{"formula": "clean (10-10) surface of β-Si3N4", "case": "Si atom (bonded to 4 Cl) of intact adsorbed SiCl4, 0.76 nm⁻² coverage", "xc": "r²SCAN ΔSCF on r²SCAN+rVV10 geometries", "remark": "its lab check passed, but had no case like this; at best metastable, as a reacted form is lower", "Si 2p3/2 BE shift from the substrate line (initial-state part only) [eV]": 2.72}